Calculated properties

Formula & Symmetry & System & Method & Result \\
\hline
Ni$_4$FeGd & No. 51 & (010) slab & r2SCAN & surface energy per unit area 2.14 J/m^2 \\
CaNb2O6 & Pnma & - & HSE06, on the structure from r²SCAN & high-frequency dielectric constant (HSE06) 4.63 \\
CdTiSnS4Cl2 & P3m1 & - & r²SCAN+rVV10 & magnetic moment 0.00 μ_B/atom \\
pyrite-type CdSe$_2$ & - & (210) slab & r²SCAN+rVV10 & surface energy per unit area 0.51 J/m^2 \\
GeB2O5 & C2 & temperature: 300 & HSE06 & lattice part of the thermal conductivity parallel to c at 300 K (Boltzmann transport theory, HSE06 hybrid DFT) 33.47 W/(m·K) \\
Sr$_3$Ti$_2$GeB$_6$O$_{18}$ & No. 2 & - & r2SCAN & theoretical density 3.91 g/cm³; energy above the lowest-energy combination of other phases 14 meV per atom; cohesive energy (E$_{coh}$) 6.46 eV atom⁻¹ \\
LaCuO3 & R-3c & - & r²SCAN+U & altermagnetic (AM) stabilisation energy ΔE = min(E$_{non}$-AM) − min(E$_{AM}$) 130.1 meV per magnetic atom; mean altermagnetic band splitting 0.031 eV; maximum altermagnetic spin splitting 0.17 eV \\
MoSmO$_3$ & No. 148 & - & r²SCAN+U & E$_f$ -2.81 eV atom⁻¹ \\
Li$_3$BC$_2$ & No. 8 & - & r2SCAN & spectral width of the transparent region above the lowest plasmon frequency 0.54 eV; width of the energy window where the principal components of Re ε differ in sign 2.13 eV; chroma in the L*a*b* color space 2; L* value 86; CIE a* -1; b* color value (+ yellow, − blue) 2 \\
Hf$_3$SiO$_8$ & No. 121 & - & HSE06 & computed smallest direct band-gap energy E$_g$,dir 6.57 eV \\
AgCuHgZnBr6 & P2 & - & r²SCAN+rVV10 & atomic volume 28.6 A^3/atom \\
Ta$_2$O$_3$Cl$_3$ & No. 65 & - & HSE06 & E$_f$ -2.22 eV atom⁻¹ \\
AlSb$_7$O$_{19}$ & No. 5 & temperature: 300 & Boltzmann equation in r²SCAN & mean relative phonon linewidth at 300 K (r2SCAN) 1.2 %; fraction of the phonon thermal conductivity carried by interband tunneling at 300 K (r2SCAN BTE) 7.96 % \\
NbBi$_2$NaO$_6$ & No. 205 & - & r²SCAN+U & atomic volume 15.8 A^3/atom \\
Dy9S8F11 & C2/m & (150) surface & r²SCAN+rVV10 & surface energy per unit area 1.00 J/m^2 \\
Nb$_2$TaTi$_4$C$_2$N$_5$ & No. 166 & - & r2SCAN & magnetic moment 0.00 μ_B/atom \\
InCaF$_3$ & No. 160 & - & r2SCAN & theoretical density 4.01 g/cm³; energy above the lowest-energy combination of other phases 104 meV per atom; cohesive energy (E$_{coh}$) 4.62 eV atom⁻¹ \\
SiO(SO3) & Pna21 & - & r²SCAN+rVV10 & E$_f$ -1.97 eV atom⁻¹ \\
Sn$_2$Mg$_7$Sb$_2$ & No. 227 & - & HSE06 & computed smallest direct band-gap energy E$_g$,dir 0.54 eV \\
spinel Rh$_2$MgO$_4$ & - & temperature: 300 & r2SCAN & largest eigenvalue of κ$_{lat}$ (r2SCAN, phonon BTE, T = 300 K) 55.74 W/(m·K); average lattice thermal conductivity κ$_L$ at 300 K without isotope scattering (Boltzmann transport equation, r2SCAN) 56.30 W/(m·K); four-phonon (4ph) share of scattering among the phonons responsible for heat transport at 300 K from the Peierls–Boltzmann equation in r2SCAN 2.6 %; Λ at κ$_{cum}$/κ$_L$ = 0.5 (r2SCAN phonon BTE, 300 K) 206.5 nm; a-axis lattice thermal conductivity at 300 K (r2SCAN, phonon BTE) 55.74 W/(m·K); phonon thermal conductivity along b at 300 K from r²SCAN Boltzmann transport calculations 55.74 W/(m·K) \\
VMnCdO$_5$ & No. 55 & - & r2SCAN & E$_f$ -2.11 eV atom⁻¹ \\
CeFeCo$_{3}$Cu & No. 187 & - & r2SCAN & theoretical density 8.48 g/cm³; energy above the lowest-energy combination of other phases 168 meV per atom; cohesive energy (E$_{coh}$) 4.43 eV atom⁻¹; total density of states (TDOS) at E$_F$ 0.93 per eV per atom \\
IrP$_3$O$_9$ & No. 9 & - & HSE06 & atomic volume 12.3 A^3/atom \\
Al$_5$Ga$_2$In$_3$Sb$_8$As$_2$ & No. 1 & - & r2SCAN & E$_f$ -0.30 eV atom⁻¹ \\